Calculated properties

formula & space group & functional & refractive index at 589 nm (at 24° from a) & refractive index at 589 nm (along b) & refractive index at 589 nm (at 53° from c) \\
\hline
Cl3ErNTb & C2/m & r2SCAN+rVV10 shifted to the HSE06 gap & 2.00 & 2.06 & 2.07 \\